According to r2SCAN, CuInMo2O8 [C2/c] has a ratio of bulk modulus to shear modulus of 2.79, a longitudinal sound velocity of 5.72 km/s, a transverse wave speed cT of 2.82 km/s, an average sound velocity of 3.16 km/s, a characteristic Debye temperature Θ of 418 K and a minimum lattice contribution to the thermal conductivity of 1.2 W/(m K).

According to r2SCAN, Ca3RhAs2 [Pnma] has a Ca 3d partial density of states at the Fermi level per eV per Ca atom of 0.13, a Rh 4d partial density of states at the Fermi level per eV per Rh atom of 0.76, an As 4s partial density of states at the Fermi level per eV per As atom of 0.014 and an As 4p partial density of states at the Fermi level per eV per As atom of 0.30.

According to r2SCAN, copper sulphate (CuSO₄) [C2/c] has a m*h,b of 4.5 m0, a hole mass parallel to the c-axis of 6.0 m0 and a mh* (⊥ bc plane) of 13 m0.

According to r2SCAN+U, double perovskite Ca₂MnWO₆ has a magnitude of the Mn quadrupole coupling constant of 8.04 MHz, a highest Mn NQR frequency of 2.28 MHz, an EFG tensor eigenvalue Vzz for W of -3.33 ×10²¹ V/m² and an EFG asymmetry parameter η at the W site of 0.71.

According to r2SCAN, TlRhMo₂O₈ (thallium rhodium molybdenum oxide) [P3̄m1] has a r2SCAN band gap without spin-orbit coupling of 2.07 eV.

At the r2SCAN level, Ti₂PdPt₃ intermetallic [Cmmm] shows a μ_0M_s of 0.16 T and a spin polarization at the Fermi level of 50 %.

According to r2SCAN, Cu5Ga3 [Cmmm] has a Cu 3d partial density of states at the Fermi level per eV per Cu atom of 0.096, a Ga 4s partial density of states at the Fermi level per eV per Ga atom of 0.11 and a Ga 4p partial density of states at the Fermi level per eV per Ga atom of 0.33.

According to r2SCAN, YMg2Si2 [I4/mmm] has a first-neighbor distance r(Si–Si) of 2.34 Å, a first-neighbor distance r(Mg–Si) of 2.70 Å and a first-neighbor distance r(Y–Si) of 3.18 Å.